Computed values

tetragonal Ge1 O8 Si1 Zr2 (I-4, no. 82) / DFT-LDA (remark: doubtful: it includes the strain energy of another functional's geometry) / ΔE_mix vs. I41/a ZrGeO4 and I41/a ZrSiO4: 4.975 meV/atom